{"compound": "monoclinic hafnium(IV) oxide", "system": "zirconium incorporated on the hafnium sublattice neighboring silicon incorporated on the hafnium sublattice (Zr_Hf–Si_Hf)", "method": "PBE0", "remark": "some electrons of Si_Hf–Zr_Hf(-2) may be the host's own; some electrons of Si_Hf(-2) may be the host's own", "binding energy of the complex for (Si_Hf-Zr_Hf)²⁻ from Si_Hf²⁻ + Zr_Hf⁰ (positive means attraction) [eV]": 0.03}
{"compound": "monoclinic zirconium(IV) oxide", "system": "scandium incorporated on the zirconium sublattice neighboring fluorine incorporated on the oxygen sublattice (Sc_Zr–F_O)", "method": "hybrid DFT (HSE06)", "binding energy of the complex for EF = Ev + Eg/2 (positive means attraction) [eV]": 0.47, "binding energy of the complex for n-type limit, EF = Ec (positive means attraction) [eV]": 0.33, "binding energy of the complex for neutral defects (positive means attraction) [eV]": 4.96}